Calculated properties

When the neutral point defect V<sub>Mg</sub> (6-fold site) in Mg<sub>3</sub>Ni<sub>4</sub>P<sub>4</sub> (space group C2/m) (33-atom supercell, elemental reference states) is calculated with DFT (r2SCAN), the formation energy is 1.3 eV.
When the neutral point defect V<sub>I</sub> (site 3 of 3) in Ca<sub>2</sub>PbI<sub>6</sub> (space group R-3m) (36-atom supercell) is calculated with r²SCAN+D3(BJ), the mean outward shift of the defect site's first shell of neighbours is -0.215 Å and the largest shift of a host atom is 0.293 Å.
We ran DFT-PBEsol on the point defect Pd<sub>Cu</sub> (next to 3 Ag and 9 Cu) in CoAg<sub>2</sub>Cu (space group P3m1) (11.1% Pd doping) and found that its density of states within about 0.4 eV of the Fermi level is 0.603 states/eV per atom, its spin polarisation near the Fermi level is -49.18 %, its net spin moment of the cell is 15.03 μB and its largest spin moment on one atom is 1.766 μB.
We ran DFT (r2SCAN) on the neutral point defect V<sub>Al</sub> in Y<sub>4</sub>Zn<sub>3</sub>Al (space group Pmmm) (32-atom supercell) and found that its mean outward shift of the defect site's first shell of neighbours is -0.051 Å and its largest shift of a host atom is 0.091 Å.
When a neutral rubidium-site vacancy (V(Rb)) (7-fold site) in glaserite-type Rb₃LuP₂O₈ (42-site supercell) is calculated with r²SCAN-L, the net spin moment of the cell is 1 μB and the largest spin moment on one atom is 0.102 μB.
When a (010)-oriented Hg<sub>2</sub>Zn<sub>3</sub>S<sub>4</sub>Se surface (space group Cm) (t<sub>film</sub> = 5.9 Å) is calculated with DFT (r2SCAN), the theoretical smallest direct gap is 1.916 eV.
We ran hybrid DFT (HSE06) on a (100)-oriented La<sub>5</sub>P<sub>4</sub>S surface (space group I4/mmm) (t<sub>film</sub> = 8.4 Å) (remark: doubtful) and found that its density of states within about 0.2 eV of the Fermi level is 0.268 states/eV per atom.
We ran HISS on a (11-20)-oriented SnGe<sub>3</sub> surface (space group R-3) (t<sub>film</sub> = 10.3 Å) and found that its theoretical band gap is 0.0 eV.